compound, theory, remark, static dielectric constant
a-Zr20.3Ti13O66.7, r2SCAN, a learned potential made the glass, 25.0
"SiBON glass (33.6 at.% Si, 6.9 at.% B, 23.8 at.% O and 35.7 at.% N)", r2SCAN, a learned potential made the glass, 6.46
a-Si41.9O7N51.2, r2SCAN, a learned potential made the glass, 7.75
a-Ti27.7Bi4.4Nb1.7O66.2, r2SCAN, a learned potential made the glass, 33.5
a-Zn18.7Ge9W7.5Ga2.2O62.5, r2SCAN, a learned potential made the glass, 10.6
a-Si31.4B2.4O66.3, r2SCAN, a learned potential made the glass, 3.69
amorphous B43Al33Si24 oxynitride with 50% N, r2SCAN, a learned potential made the glass, 6.96
amorphous Al50Si50 oxynitride with 12% N, r2SCAN, a learned potential made the glass, 6.69
a-Si35.1O54.5N10.4, r2SCAN, a learned potential made the glass, 4.38
a-GeSbTeSe (atomic ratio Ge:Sb:Te:Se = 11:29:15:45), r2SCAN, a learned potential made the glass, 23.0
a-Ti25.8Nb6.5O67.7, r2SCAN, a learned potential made the glass, 31.0
a-Zn23.5Si12.3Ge5.3O58.8, r2SCAN, a learned potential made the glass, 8.31
a-Si15.4Y15B10.1O41.7N17.9, r2SCAN, a learned potential made the glass, 11.0
a-Si26.9P5.5O67.6, r2SCAN, a learned potential made the glass, 4.08
"a-SiCN:H (50 at.% Si, 10 at.% C, 31 at.% N and 9 at.% H, 2.604 g/cc)", r2SCAN, a learned potential made the glass, 10.7
a-Hf34.5Lu4.7O30.4N30.4, r2SCAN, a learned potential made the glass, 24.7
a-Zn19Si10.8W7.4O62.8, r2SCAN, a learned potential made the glass, 9.23
a-Ta16.8Al5.5Nb4.9Hf3.4O69.4, r2SCAN, a learned potential made the glass, 15.4
amorphous Si58B30Ba12 oxide, r2SCAN, a learned potential made the glass, 5.56
a-La17.7Hf12.4Ta5.3O64.6, r2SCAN, a learned potential made the glass, 23.0
a-Si39O26.8N34.1, r2SCAN, a learned potential made the glass, 6.70
"a-SiNOH (atomic ratio Si:N:O:H = 30:17:10:43, 2.040 g/cc)", r2SCAN, a learned potential made the glass, 5.39
a-Al16.3B11Zr7.2Si3.4O62.1, r2SCAN, a learned potential made the glass, 8.30
a-Si26.4B14.2O29.7N29.7, r2SCAN, a learned potential made the glass, 5.35
a-GeAsSe (atomic ratio Ge:As:Se = 37:6:57), r2SCAN, a learned potential made the glass, 12.2
amorphous Zn39Si29W20Sn12 oxide, r2SCAN, a learned potential made the glass, 9.71
a-Si17.2B12.1P5.2O65.5, r2SCAN, a learned potential made the glass, 3.98
a-Si27.3Al4.5Y2.8O65.5, r2SCAN, a learned potential made the glass, 5.01
amorphous Si50K26P18Mg6 oxide, r2SCAN, a learned potential made the glass, 5.51
amorphous Si75Na25 oxide, r2SCAN, a learned potential made the glass, 5.34
a-AsSeS (atomic ratio As:Se:S = 13:56:31), r2SCAN, a learned potential made the glass, 7.13
amorphous Nb50Ta45Hf5 oxide, r2SCAN, a learned potential made the glass, 18.8